First-principles data

Al2RuO6 [P42/mnm]
functional: r2SCAN meta-GGA
magnetic moment per atom: 0.22 μ_B/atom